First-principles data

1. reaction Ir(C2H4)2(Cp)* → Ir(C2H4)2* + (Cp)* on Ir(111) precovered with 1.2 (Cp) per nm², 1.61 nm² of surface per periodic cell: rev-vdW-DF2 (remark: this method missed its lab check on clean surfaces' barriers; any barrier to entering the layer is left out; DFT didn't follow the whole path) energy of the transition state relative to the gas-phase reactant 0.12 eV
2. dissociation of adsorbed TaF5 into adsorbed TaF4 and F on the Cl-covered, Si-terminated TaSi2(10-12) surface (7.9 Cl nm⁻²), 1.53 nm² of surface per periodic cell: rev-vdW-DF2 (remark: this method missed its lab check on clean surfaces' barriers; the surface itself rearranges; counts from the reactant's rearranged layer; the top may be too high, as its layer is in a higher form than the reactant's; may include a further rebuilding of the surface) energy of the transition state relative to the gas-phase reactant 1.35 eV